Calculated properties

NiPdPt6Ge4 in Pm by optPBE-vdW → density of states within about 0.4 eV of the Fermi level 0.320 states/eV per atom